DFT results

Calculations on interstitial O near the interface of Al2O3 on cation-terminated In0.5Ga0.5As(001) (5.8 Å into the amorphous Al2O3 from interface 1, the upper cation-terminated (001) face of In0.5Ga0.5As against Al2O3, bonded to 2 Al + 1 O at charge 0, bonded to 3 Al at charge -2) with DFT (r2SCAN) (remark: one site in one model; one charge is only metastable; includes a wider rearrangement of the stack; not converged with the cell's size; the same calculation in HSE06 missed its lab check) yield an E(0/-2) − EV, with EV of In0.5Ga0.5As of -1.18 eV.
With hybrid DFT (HSE06), we obtain for an As vacancy near the interface of pseudomorphic In0.5Al0.5As on In0.5Ga0.5As(001) (6.6 Å into the In0.5Ga0.5As from interface 1, at a site bonded to 2 Ga + 2 In) (remark: one site in one model; one charge is only metastable; not converged with the cell's size; this method missed its lab check) an E(+1/-1) − EV, with EV of In0.5Ga0.5As of 0.73 eV, an E_CBM(In0.5Ga0.5As) − ε(+1/-1) of -0.21 eV, an E(+1/-1) − EV, with EV of In0.5Al0.5As of 0.95 eV, an E_CBM(In0.5Al0.5As) − ε(+1/-1) of 0.38 eV, an E(0/-1) − EV, with EV of In0.5Ga0.5As of 0.68 eV and an E_CBM(In0.5Ga0.5As) − ε(0/-1) of -0.17 eV.
Calculations on interstitial H near the interface of pseudomorphic In0.5Ga0.5As on InP(001) (3.1 Å into the In0.5Ga0.5As from interface 1, bonded to 1 As at charge +1, bonded to 1 Ga at charge -1) with hybrid DFT (HSE06) (remark: one site in one model; a metastable level; this method missed its lab check) yield an E(0/-1) − EV, with EV of In0.5Ga0.5As of 0.39 eV, an E_CBM(In0.5Ga0.5As) − ε(0/-1) of 0.13 eV, an E(0/-1) − EV, with EV of InP of 0.85 eV and an E_CBM(InP) − ε(0/-1) of 0.47 eV.